According to GGA-PBE, a neutral nitrogen vacancy defect (site 2 of 6) in Sc2InAl3N6 (Amm2, no. 38) (24-atom simulation cell, with respect to the elemental phases) has an energy of formation of 2.1 eV.
According to r²SCAN, a neutral Hf-on-Mg antisite (4-fold site) in Mg4HfZrO8 (C2/m) (28-atom cell, from the pure elements) has an energy of formation of 2.3 eV.
At the DFT-LDA level, the neutral zinc self-interstitial in Hf3ZnN (Cmcm, no. 63) (30-atom simulation cell, with respect to the elemental phases) (remark: doubtful: it includes the strain energy of another functional's geometry) shows an energy of formation of 2.2 eV.
According to GGA-PBE, a neutral aluminum vacancy defect (next to 6 Al, 2 Ir, 2 Ni and 4 Ru) in Ru3IrNi2Al6 (P4mm, no. 99) (24-atom simulation cell, with respect to the elemental phases) (remark: doubtful: it includes the strain energy of another functional's geometry) has an energy of formation of 3.5 eV.
At the GGA-PBEsol level, a neutral Pd-on-S antisite in Pd4S (P-421c) (40-atom cell, Pd-rich) shows an energy of formation of 2.1 eV.
According to PET-OMat-S (machine-learned potential), a neutral arsenic-on-iron antisite in iron diarsenide (Pnnm, no. 58) (24-atom simulation cell, Fe-rich chemical potentials) has an energy of formation of 3.4 eV.
According to SevenNet-l3i5 (machine-learned potential), the neutral carbon self-interstitial in Ge3C (P2/m, no. 10) (32-atom simulation cell, Ge-rich chemical potentials) has an energy of formation of -0.6 eV.
At the WC level, a neutral selenium vacancy defect (site 3 of 5) in ordered Hg0.8Zn0.2Se (Cm, no. 8) (30-atom simulation cell, with respect to the elemental phases) (remark: doubtful: it includes the strain energy of another functional's geometry) shows an energy of formation of 2.3 eV.
According to r²SCAN, a neutral indium vacancy defect in yttrium indium oxide (R32, no. 155) (30-atom simulation cell, with respect to the elemental phases) has an energy of formation of 9.4 eV.
According to SevenNet-0 (machine-learned potential), a neutral Re interstitial in MoReS3Te (P3m1) (24-atom cell, from the pure elements) (remark: doubtful: it includes the strain energy of another functional's geometry) has an energy of formation of 1.9 eV.
According to PBE+D3(BJ), a neutral lithium interstitial in ordered K0.8Na0.2Cl (C2/m, no. 12) (30-atom simulation cell, with respect to the elemental phases) (remark: doubtful: it includes the strain energy of another functional's geometry) has an energy of formation of 1.7 eV.
According to GGA-PBEsol, a neutral hydrogen interstitial in WGeSi (I4mm, no. 107) (27-atom simulation cell, with respect to the elemental phases) has an energy of formation of 1.1 eV.
At the PET-MAD-S 1.6 (machine-learned potential) level, a neutral niobium-on-molybdenum antisite in NbMoS4 (P-6m2, no. 187) (24-atom simulation cell, with respect to the elemental phases) (remark: doubtful: it includes the strain energy of another functional's geometry) shows an energy of formation of -0.7 eV.
According to PET-OMat-S (machine-learned potential), a neutral cesium-on-rubidium antisite in CsRbSnCl6 (F-43m, no. 216) (36-atom simulation cell, with respect to the elemental phases) has an energy of formation of -0.2 eV.
According to revPBE, a neutral mercury vacancy defect (site 3 of 3) in mercury sulfide (P63mc, no. 186) (36-atom simulation cell, S-rich chemical potentials) (remark: doubtful: it includes the strain energy of another functional's geometry) has an energy of formation of 2.0 eV.
At the GGA-PBE level, a neutral Cd interstitial in MgCdZnTe3 (P3m1) (24-atom cell, from the pure elements) shows an energy of formation of 1.9 eV.
According to SevenNet-l3i5 (machine-learned potential), a neutral titanium vacancy defect in ZrTi2O (Cmmm, no. 65) (32-atom simulation cell, with respect to the elemental phases) has an energy of formation of 1.7 eV.
At the GGA-PBE level, a neutral molybdenum vacancy defect (site 1 of 2) in TaW2Mo2N5 (P3m1, no. 156) (40-atom simulation cell, with respect to the elemental phases) (remark: doubtful) shows an energy of formation of -0.8 eV.
At the MACE-MPA-0 (machine-learned potential) level, a neutral strontium-on-copper antisite in distrontium cuprate (Immm, no. 71) (30-atom simulation cell, with respect to the elemental phases) shows an energy of formation of -1.1 eV.
According to GGA-PBEsol, a neutral hydrogen interstitial in NiAs-type SnCu (P63/mmc, no. 194) (32-atom simulation cell, Cu-rich chemical potentials) has an energy of formation of 0.7 eV.
At the GGA-PBE level, a neutral Si vacancy in alpha-quartz SiO2 (P3121) (27-atom cell, Si-rich) shows an energy of formation of 15.8 eV.
At the GGA-PBE level, a neutral oxygen interstitial in ordered Zr0.5Ti0.5N (P4/mmm, no. 123) (32-atom simulation cell, with respect to the elemental phases) shows an energy of formation of -0.1 eV.
At the r2SCAN+rVV10 level, a neutral yttrium vacancy defect in YCI (C2/m, no. 12) (24-atom simulation cell, with respect to the elemental phases) (remark: doubtful: it includes the strain energy of another functional's geometry) shows an energy of formation of 4.3 eV.
At the r2SCAN+rVV10 level, a neutral thorium vacancy defect (site 2 of 2) in ThGa (Pnma, no. 62) (32-atom simulation cell, Ga-rich chemical potentials) shows an energy of formation of 2.4 eV.
At the GGA-PBE level, a neutral nickel vacancy defect in RuNi2AgAl4 (R-3m, no. 166) (32-atom simulation cell, with respect to the elemental phases) shows an energy of formation of 1.3 eV.
At the optB88-vdW level, a neutral selenium vacancy defect in orthorhombic palladium diselenide (24-atom simulation cell, Pd-rich chemical potentials) (remark: doubtful: it includes the strain energy of another functional's geometry) shows an energy of formation of 0.9 eV.
According to r²SCAN, the neutral antimony self-interstitial in InGaAlSb3 (P3m1, no. 156) (24-atom simulation cell, with respect to the elemental phases) (remark: doubtful) has an energy of formation of 3.2 eV.
At the DFT-LDA level, a neutral Ge interstitial in GeBiSbTe4 (R3m) (28-atom cell, from the pure elements) (remark: doubtful: it includes the strain energy of another functional's geometry) shows an energy of formation of 1.1 eV.
At the GGA-PBE level, a neutral nitrogen vacancy defect (site 3 of 6) in In2GaN3 (P3m1, no. 156) (36-atom simulation cell, with respect to the elemental phases) shows an energy of formation of 2.0 eV.
At the rVV10 level, a neutral palladium vacancy defect in IrPt2PdSi4 (Pm, no. 6) (+2% biaxial strain in the (001) plane of the ordered structure, 32-atom supercell, referenced to the pure elements) (remark: doubtful: it includes the strain energy of another functional's geometry) shows an energy of formation of 1.8 eV.
At the PET-MAD-S 1.6 (machine-learned potential) level, the neutral tellurium self-interstitial in tetragonal thallium indium ditelluride (I4/mcm, no. 140) (32-atom simulation cell, with respect to the elemental phases) shows an energy of formation of 1.5 eV.
At the GGA-PBE level, a neutral Ge-on-P antisite in chalcopyrite ZnGeP2 (I-42d) (32-atom cell, from the pure elements) shows an energy of formation of 1.3 eV.